Calculations on cleavage through a sheet of P on Mo sites in the (100) plane of Mo (space group Im-3m) (2.52 P per nm² or 1 per 4 primitive cells of the plane, neutral cell, cut between atomic planes 1.58 Å apart) with PBEsol on rescaled r2SCAN geometries (remark: not checked against measurements; may be of another magnetic state) yield a relaxed work of separation W_sep (both surfaces combined) of 6.27 J m⁻². Calculations on (111) cleavage with Cr replacing Ir atoms at the fracture plane in iridium (Ir) (space group Fm-3m) (1 Cr per 4 primitive in-plane unit cells (planar density 3.91 × 10¹⁴ cm⁻²), electrically neutral cell, fracture plane between layers initially 2.22 Å apart) with PBEsol on rescaled r2SCAN geometries (remark: not checked against measurements) yield a relaxed work of separation W_sep (both surfaces combined) of 5.65 J m⁻². With PBEsol on rescaled r2SCAN geometries, we obtain for cleavage along the (101) plane of niobium trialuminide (NbAl3) (space group I4/mmm) (tI8 D0₂₂, Al/Al termination, cut between layers 0.87 Å apart) (remark: not checked against measurements; may be of another magnetic state) a relaxed work of separation W_sep in the 1×1 surface cell (both surfaces combined) of 4.66 J m⁻², an unrelaxed work of separation (both surfaces combined) of 4.77 J m⁻² and a σ_max of the rigid traction–separation curve (estimated at the r²SCAN peak position) of 27.2 GPa. With PBEsol on rescaled r2SCAN geometries, we obtain for cleavage along the (311) plane of platinum (Pt) (space group Fm-3m) (interlayer spacing 1.19 Å at the cleavage plane) (remark: not checked against measurements) a relaxed work of separation W_sep in the 1×1 surface cell (both surfaces combined) of 4.40 J m⁻², an unrelaxed work of separation (both surfaces combined) of 4.76 J m⁻² and a σ_max of the rigid traction–separation curve (estimated at the r²SCAN peak position) of 30.4 GPa.